{"compound": "TiAl₃", "space_group": "No. 139", "system": "[100](010) slip, between atomic planes 1.91 Å apart", "method": "RPBE on r2SCAN geometries", "remark": "not checked against measurements", "unstable stacking fault energy γ_usf with relaxation only normal to the slip plane [mJ/m²]": 2002}